Task: estimate the the free ion's multiplets result for rhombohedral SmOF.
Answer: free f ion's effective moment at 300 K 1.6 μB

Q: What does the free ion's multiplets give for EuKAsSe$_3$ (P2$_1$/c)?
A: The free f ion's effective moment at 300 K is 7.9 μB.

Q: What does the free ion's multiplets give for Ho$_2$Ba$_3$O$_6$ (I4/mmm)?
A: The free f ion's effective moment at 300 K is 10.5 μB.

Task: estimate the the free ion's multiplets result for Ti$_6$Bi$_7$PrO$_{24}$ (P1).
Answer: free f ion's effective moment at 300 K 3.6 μB

Q: What does the free ion's multiplets give for TmPr$_3$O$_6$ (R$\bar{3}$)?
A: The free f ion's effective moment at 300 K is 7.6 μB.

Task: estimate the the free ion's multiplets result for ScSmO$_3$ (Pnma).
Answer: free f ion's effective moment at 300 K 1.6 μB

Q: What does the free ion's multiplets give for Gd2ZrO5 (Cmcm)?
A: The free f ion's effective moment at 300 K is 7.9 μB.

Task: estimate the the free ion's multiplets result for orthorhombic Nd$_2$S$_3$.
Answer: free f ion's effective moment at 300 K 3.7 μB